DFT-PBEsol run on CuAu-type BiNa, (110) facet, 12.0 Å film finished: surface energy = 0.39 J m-2
DFT-PBE run on Fe2CoPd [P4/mmm], (110) surface, 5.7 Å film (remark: doubtful: it includes the strain energy of another functional's geometry) finished: surface energy = 2.19 J m-2
RPBE run on rocksalt lead monoselenide, (001) facet, 9.2 Å film (remark: doubtful: it includes the strain energy of another functional's geometry) finished: surface energy = 0.12 J m-2
vdW-DF run on WTa [Cmmm, No. 65], (100) facet, 8.1 Å film (remark: doubtful: it includes the strain energy of another functional's geometry) finished: surface energy = 3.36 J m-2
r2SCAN+rVV10 run on Ni2PI [Pmn21, No. 31], (100) facet, 3.5 Å film (remark: doubtful: it includes the strain energy of another functional's geometry) finished: surface energy = 0.40 J m-2
PET-OMat-S (machine-learned potential) run on YCeAg2Se4 [C2/m, No. 12], (100) facet, 12.3 Å film finished: surface energy = 0.11 J m-2
PBE+D3(BJ) run on Pb7La3 [Cmmm, No. 65], (100) facet, 9.5 Å film (remark: doubtful: it includes the strain energy of another functional's geometry) finished: surface energy = 0.92 J m-2
DFT-PBEsol run on SrPdPtAs2 [P4/nmm], (110) surface, 8.9 Å film finished: surface energy = 0.84 J m-2
MACE-MPA-0 (machine-learned potential) run on VTaC [P3m1, No. 156], (11-20) facet, 4.5 Å film finished: surface energy = 3.06 J m-2
DFT-PBEsol run on ordered Ga0.5Al0.5P [P3m1, No. 156], (11-20) facet, 7.7 Å film finished: surface energy = 0.83 J m-2
PBEsol+U run on scheelite-type yttrium vanadate [I41/a, No. 88], (001) facet, 11.3 Å film (remark: doubtful: it includes the strain energy of another functional's geometry) finished: surface energy = 0.77 J m-2
DFT (r2SCAN) run on InScYN3 [Imm2, No. 44], (100) facet, 10.0 Å film finished: surface energy = 2.30 J m-2
rigid-ion Morse (force field) run on Li2O [Fm-3m], (111) surface, 10.7 Å film finished: surface energy = 0.65 J m-2
rVV10 run on fluorite cadmium difluoride, (111) facet, 15.6 Å film (remark: doubtful: it includes the strain energy of another functional's geometry) finished: surface energy = 0.51 J m-2
PBE+U run on ordered Hg0.5Zn0.5S [R3m, No. 160], (11-20) facet, 7.9 Å film (remark: doubtful: it includes the strain energy of another functional's geometry) finished: surface energy = 0.19 J m-2
DFT (LDA) run on delta-tungsten mononitride, (11-20) facet, 5.7 Å film (remark: doubtful: it includes the strain energy of another functional's geometry) finished: surface energy = 2.39 J m-2
DFT (LDA) run on Pd [Fm-3m], (111) surface, 13.4 Å film (remark: doubtful: it includes the strain energy of another functional's geometry) finished: surface energy = 1.96 J m-2; vs measured: Pd (fcc, Fm-3m): mean surface energy 2.1 J/m²
optB86b-vdW run on ordered CdS0.5Se0.5 [P3m1, No. 156], (11-20) facet, 8.4 Å film (remark: doubtful: it includes the strain energy of another functional's geometry) finished: surface energy = 0.42 J m-2
vdW-DF run on zincblende magnesium selenide, (110) facet, 6.3 Å film finished: surface energy = 0.59 J m-2
MACE-MPA-0 (machine-learned potential) run on AlB3N2P2 [Cm], (010) surface, 4.6 Å film finished: surface energy = 0.74 J m-2
PW91 run on GaAl5N6 [P31m, No. 157], (10-10) facet, 14.1 Å film (remark: doubtful: it includes the strain energy of another functional's geometry) finished: surface energy = 2.27 J m-2
AM05 run on AlTaCSi [R3m], (11-20) surface, 9.1 Å film (remark: doubtful: it includes the strain energy of another functional's geometry) finished: surface energy = 2.21 J m-2
rigid-ion Morse (force field) run on alpha-quartz germanium(IV) oxide [P3221, No. 154], (0001) facet, 5.7 Å film finished: surface energy = 2.29 J m-2
MS2 run on KLiZnS2 [I-4m2], (100) surface, 3.9 Å film (remark: doubtful: it includes the strain energy of another functional's geometry) finished: surface energy = 0.40 J m-2
PET-OMat-S (machine-learned potential) run on Cd2BaSb2 [P-3m1, No. 164], (10-11) facet, 11.0 Å film finished: surface energy = 0.24 J m-2
DFT-PBEsol run on SiCO4 [C2221, No. 20], (110) facet, 13.3 Å film finished: surface energy = 0.28 J m-2
DFT-PBE run on gold, (111) facet, 7.1 Å film (remark: doubtful: it includes the strain energy of another functional's geometry) finished: surface energy = 1.01 J m-2; vs measured: Au (Fm-3m): mean surface energy 1.4 J/m² (solid-vapor)
DFT-PBE run on NiPtGeSi [P21/m, No. 11], (010) facet, 3.6 Å film finished: surface energy = 1.00 J m-2
DFT-PBE run on TaSiC2 [R3m, No. 160], (11-20) facet, 9.6 Å film (remark: doubtful: it includes the strain energy of another functional's geometry) finished: surface energy = 1.96 J m-2
RPBE run on AlGaNP [P3m1, No. 156], (11-20) facet, 6.9 Å film (remark: doubtful: it includes the strain energy of another functional's geometry) finished: surface energy = 0.12 J m-2
PET-MAD-S 1.6 (machine-learned potential) run on ordered Cd0.5Zn0.5S [P3m1, No. 156], (11-20) facet, 8.0 Å film finished: surface energy = 0.38 J m-2
DFT (r2SCAN) run on dibarium silicide [Fm-3m, No. 225], (111) facet, 4.6 Å film finished: surface energy = 0.34 J m-2